Relaxed structures from a DFT study of the reaction Br* + H* → HBr (ligand's removal by adsorbed hydrogen; following HBr → Br* + H*) on bare Pt(111)

They can include metastable forms and reference structures, such as a clean host or a free molecule. Learned potentials proposed many of the starting structures, and made any amorphous part.

A slab (BrHPt64), relaxed in r2SCAN+rVV10 with the first 32 atoms held:
66
Lattice="11.1024 0 0 -5.5512 9.615 0 0 0 22.5" pbc="T T F"
Pt 0 1.603 6
Pt 2.776 1.603 6
Pt 5.551 1.603 6
Pt 8.327 1.603 6
Pt -1.388 4.006 6
Pt 1.388 4.006 6
Pt 4.163 4.006 6
Pt 6.939 4.006 6
Pt -2.776 6.41 6
Pt 0 6.41 6
Pt 2.776 6.41 6
Pt 5.551 6.41 6
Pt -4.163 8.814 6
Pt -1.388 8.814 6
Pt 1.388 8.814 6
Pt 4.163 8.814 6
Pt 1.388 0.801 8.266
Pt 4.163 0.801 8.266
Pt 6.939 0.801 8.266
Pt 9.715 0.801 8.266
Pt 0 3.205 8.266
Pt 2.776 3.205 8.266
Pt 5.551 3.205 8.266
Pt 8.327 3.205 8.266
Pt -1.388 5.609 8.266
Pt 1.388 5.609 8.266
Pt 4.163 5.609 8.266
Pt 6.939 5.609 8.266
Pt -2.776 8.012 8.266
Pt 0 8.012 8.266
Pt 2.776 8.012 8.266
Pt 5.551 8.012 8.266
Pt 0.006 0.001 10.501
Pt 5.545 0.004 10.499
Pt 8.316 0.007 10.5
Pt -1.389 2.405 10.506
Pt 1.391 2.4 10.501
Pt 4.163 2.432 10.543
Pt 6.936 2.414 10.526
Pt -0.01 4.815 10.5
Pt 2.782 4.81 10.516
Pt 5.565 4.801 10.543
Pt 8.317 4.807 10.526
Pt -1.393 7.216 10.499
Pt 1.409 7.2 10.539
Pt 4.166 7.206 10.516
Pt 6.914 7.199 10.544
Pt -2.77 9.612 10.5
Pt -0.007 1.609 12.797
Pt 2.756 1.567 12.8
Pt 5.565 1.562 12.801
Pt 8.334 1.598 12.797
Pt 4.158 3.895 12.8
Pt -1.378 4.006 12.796
Pt 1.352 3.987 12.761
Pt -2.732 6.422 12.801
Pt -0.046 6.419 12.8
Pt 2.663 6.477 12.794
Pt 5.646 6.473 12.801
Pt -1.392 8.818 12.809
Pt -4.141 8.852 12.8
Pt 1.359 8.853 12.8
Pt 4.164 8.858 12.761
Pt 6.983 3.983 12.893
H 7.042 3.95 14.435
Br 4.118 5.638 14.709

A slab (BrHPt64), relaxed in r2SCAN+rVV10 with the first 32 atoms held:
66
Lattice="11.1024 0 0 -5.5512 9.615 0 0 0 22.5" pbc="T T F"
Pt 0 1.603 6
Pt 2.776 1.603 6
Pt 5.551 1.603 6
Pt 8.327 1.603 6
Pt -1.388 4.006 6
Pt 1.388 4.006 6
Pt 4.163 4.006 6
Pt 6.939 4.006 6
Pt -2.776 6.41 6
Pt 0 6.41 6
Pt 2.776 6.41 6
Pt 5.551 6.41 6
Pt -4.163 8.814 6
Pt -1.388 8.814 6
Pt 1.388 8.814 6
Pt 4.163 8.814 6
Pt 1.388 0.801 8.266
Pt 4.163 0.801 8.266
Pt 6.939 0.801 8.266
Pt 9.715 0.801 8.266
Pt 0 3.205 8.266
Pt 2.776 3.205 8.266
Pt 5.551 3.205 8.266
Pt 8.327 3.205 8.266
Pt -1.388 5.609 8.266
Pt 1.388 5.609 8.266
Pt 4.163 5.609 8.266
Pt 6.939 5.609 8.266
Pt -2.776 8.012 8.266
Pt 0 8.012 8.266
Pt 2.776 8.012 8.266
Pt 5.551 8.012 8.266
Pt 2.786 -0.001 10.501
Pt 5.561 0.01 10.508
Pt 11.097 0 10.503
Pt 1.389 2.404 10.503
Pt 4.172 2.4 10.52
Pt 9.714 2.398 10.501
Pt 0.007 4.814 10.499
Pt 2.783 4.806 10.509
Pt 5.553 4.805 10.532
Pt 8.319 4.802 10.521
Pt -1.407 7.198 10.536
Pt 1.39 7.219 10.498
Pt 4.188 7.198 10.544
Pt 6.94 7.207 10.516
Pt 2.771 9.61 10.501
Pt 6.94 2.427 10.553
Pt 0.01 1.607 12.802
Pt 2.75 1.595 12.793
Pt 8.37 1.558 12.8
Pt 6.99 3.916 12.83
Pt -1.345 3.987 12.768
Pt 1.381 4.001 12.798
Pt 4.096 4.007 12.811
Pt 0.049 6.414 12.799
Pt 2.735 6.414 12.801
Pt -2.663 6.475 12.792
Pt 5.453 6.485 12.804
Pt -1.361 8.841 12.798
Pt 1.396 8.812 12.81
Pt 4.142 8.849 12.805
Pt -4.162 8.854 12.763
Pt 5.54 1.528 12.85
H 5.453 3.13 13.666
Br 6.972 5.739 14.74

A slab (BrHPt64), relaxed in r2SCAN+rVV10 with the first 32 atoms held:
66
Lattice="11.1024 0 0 -5.5512 9.615 0 0 0 22.5" pbc="T T F"
Pt 0 1.602 6
Pt 2.776 1.602 6
Pt 5.551 1.602 6
Pt 8.327 1.602 6
Pt -1.388 4.006 6
Pt 1.388 4.006 6
Pt 4.163 4.006 6
Pt 6.939 4.006 6
Pt -2.776 6.41 6
Pt 0 6.41 6
Pt 2.776 6.41 6
Pt 5.551 6.41 6
Pt -4.163 8.814 6
Pt -1.388 8.814 6
Pt 1.388 8.814 6
Pt 4.163 8.814 6
Pt 1.388 0.801 8.266
Pt 4.163 0.801 8.266
Pt 6.939 0.801 8.266
Pt 9.715 0.801 8.266
Pt 0 3.205 8.266
Pt 2.776 3.205 8.266
Pt 5.551 3.205 8.266
Pt 8.327 3.205 8.266
Pt -1.388 5.609 8.266
Pt 1.388 5.609 8.266
Pt 4.163 5.609 8.266
Pt 6.939 5.609 8.266
Pt -2.776 8.012 8.266
Pt 0 8.012 8.266
Pt 2.776 8.012 8.266
Pt 5.551 8.012 8.266
Pt 2.779 0.008 10.499
Pt 5.575 0.001 10.547
Pt -1.38 2.407 10.499
Pt 1.397 2.402 10.498
Pt 4.161 2.402 10.517
Pt 6.928 2.407 10.52
Pt 0.004 4.802 10.5
Pt 2.788 4.828 10.547
Pt 5.548 4.797 10.52
Pt 8.317 4.802 10.512
Pt -4.157 7.217 10.5
Pt -1.391 7.218 10.5
Pt 1.388 7.212 10.512
Pt 4.162 7.212 10.515
Pt 2.776 9.613 10.514
Pt 5.531 9.603 10.541
Pt 0.025 1.642 12.802
Pt 2.756 1.591 12.807
Pt 8.35 1.633 12.758
Pt -1.387 4.013 12.799
Pt 1.368 3.971 12.801
Pt 4.144 3.99 12.85
Pt 6.983 4.033 12.843
Pt 2.77 6.302 12.795
Pt -2.769 6.408 12.798
Pt -0.035 6.389 12.763
Pt 5.589 6.415 12.759
Pt -4.117 8.815 12.802
Pt -1.428 8.815 12.801
Pt 1.292 8.864 12.794
Pt 4.272 8.876 12.798
Pt 5.527 1.595 12.85
H 5.547 3.199 13.727
Br 2.78 8.017 14.712

A slab (BrHPt64), relaxed in r2SCAN+rVV10 with the first 32 atoms held:
66
Lattice="11.1024 0 0 -5.5512 9.615 0 0 0 22.5" pbc="T T F"
Pt 0 1.603 6
Pt 2.776 1.603 6
Pt 5.551 1.603 6
Pt 8.327 1.603 6
Pt -1.388 4.006 6
Pt 1.388 4.006 6
Pt 4.163 4.006 6
Pt 6.939 4.006 6
Pt -2.776 6.41 6
Pt 0 6.41 6
Pt 2.776 6.41 6
Pt 5.551 6.41 6
Pt -4.163 8.814 6
Pt -1.388 8.814 6
Pt 1.388 8.814 6
Pt 4.163 8.814 6
Pt 1.388 0.801 8.266
Pt 4.163 0.801 8.266
Pt 6.939 0.801 8.266
Pt 9.715 0.801 8.266
Pt 0 3.205 8.266
Pt 2.776 3.205 8.266
Pt 5.551 3.205 8.266
Pt 8.327 3.205 8.266
Pt -1.388 5.609 8.266
Pt 1.388 5.609 8.266
Pt 4.163 5.609 8.266
Pt 6.939 5.609 8.266
Pt -2.776 8.012 8.266
Pt 0 8.012 8.266
Pt 2.776 8.012 8.266
Pt 5.551 8.012 8.266
Pt 5.554 0.018 10.499
Pt 11.101 0 10.516
Pt 1.393 2.408 10.501
Pt 4.168 2.405 10.502
Pt 6.928 2.421 10.526
Pt 9.705 2.408 10.504
Pt -0.008 4.81 10.503
Pt 2.783 4.803 10.501
Pt 8.308 4.795 10.529
Pt -4.165 7.215 10.518
Pt -1.387 7.216 10.501
Pt 1.383 7.219 10.501
Pt 4.167 7.208 10.515
Pt -2.797 9.605 10.541
Pt 2.794 9.61 10.536
Pt 5.567 4.827 10.569
Pt -0.005 1.649 12.761
Pt 2.797 1.645 12.799
Pt 5.547 1.604 12.811
Pt 8.3 1.636 12.799
Pt -1.376 4.019 12.798
Pt 1.377 4.015 12.795
Pt 4.131 3.976 12.805
Pt 5.543 6.298 12.793
Pt -2.734 6.4 12.763
Pt 0 6.41 12.798
Pt 2.734 6.395 12.764
Pt -1.346 8.823 12.798
Pt 1.345 8.822 12.799
Pt -4.06 8.881 12.795
Pt 4.06 8.876 12.791
Pt 6.955 3.978 12.95
H 6.989 3.943 14.489
Br 5.56 8.018 14.705
